Simulation summary

compound; system; functional; remark; result
amorphous InGaZnO_x (In/Ga/Zn molar ratio 5/1/6); Zn atom (bonded to 5 O at 2.02 to 2.35 Å), quenched, defect-free, sample ID 5; r2SCAN with semicore states; "such values missed their lab check; a learned potential made the glass; the sign means little, as η is near 1"; quadrupole coupling C_Q of ⁶⁷Zn -14.3 MHz
dissociative electron attachment to gas-phase SiCl₂(THF) yielding Cl⁻ and SiCl(THF); thf: tetrahydrofuran; CCSD(T)//ωB97X-D3(BJ); not checked against measurements; thermochemical threshold energy at 0 K 0.91 eV